With RPBE, we obtain for P substituting for Si (site 6 of 14) in GeSi7 [Pm] (7.14% P) a theoretical widest gap in the density of states around EF of 0.258 eV and a theoretical HOMO-LUMO energy gap ΔEHL of 0.000 eV.
With LDA, we obtain for neutral antisite In on the Ga sublattice (InGa) in ordered In0.25Ga0.5Al0.25P [P-4m2] (32-site supercell) a theoretical widest gap in the density of states around EF of 1.244 eV and a theoretical HOMO-LUMO energy gap ΔEHL of 1.244 eV.